1. Al2SeS [P-6m2]: PET-OMat-S+D3(BJ) (machine-learned potential) bulk modulus 32 GPa
2. Sr2TiNbO6 [P4/mmm], +1% biaxial strain in the (001) plane: PET-MAD-S 1.6 (machine-learned potential) energy relative to the unstrained cell 2.940 meV/atom, mean in-plane stress, positive in tension 3.680 GPa
3. Cs₄NiGe₂O₇ [P1̄]: PBE+U volume 23 Å³/atom
4. WTaAl₄ [Imma]: DFT (LDA) calculated band gap 0.0 eV
5. Mg₈S₇Se [P3m1]: PBE+D3 calculated band gap 2.9 eV
6. Si4Ge3Sn [Cm], +1.6% uniaxial strain along [010]: DFT-PBE calculated band gap 0.2 eV
7. BiSi3 [Im-3m], -1% biaxial strain in the (001) plane: SevenNet-0 (machine-learned potential) volume 20 Å³/atom
8. CoAl₃ [Pm3̄m], -3% uniaxial strain along [111]: DFT-PBE calculated band gap 0.0 eV